DFT results

Formula & Symmetry & Case & Theory & Remark & Binding energy to the dislocation in charge state 0 (positive = attractive) [eV] \\
\hline
SiC (silicon carbide) & P63mc, #186 & Si on C's site at the Si core of the basal 90° Shockley partial, 4H polytype, Burgers vector 1/3⟨1-100⟩, line along ⟨11-20⟩, glide plane (0001), core structure: glide set, with the double-period reconstruction, one defect per 12.3 Å of line & dielectric-dependent r²SCAN hybrid on r²SCAN geometries & the same calculation in r2SCAN missed its lab check in Si & 2.42 \\